Computed values

Formula & Symmetry & Case & Functional & Remark & Principal ¹⁷⁷Hf hyperfine value (smallest in size) [MHz] & Principal ¹⁷⁷Hf hyperfine value (middle in size) [MHz] & Principal ¹⁷⁷Hf hyperfine value (largest in size) [MHz] \\
\hline
monoclinic HfO$_{2}$ & P2$_{1}$/c & complex formed by H at an interstitial site and an O self-interstitial, charge 0, spin 1/2, about C1 symmetry, nucleus: Hf with 8 O at 2.04 to 2.30 Å, 2.18 Å from the atom with the most spin & HSE06 hybrid DFT & this charge is never the stable one; the isotropic part lacks core polarization & -22.9 & -23.6 & -26.0 \\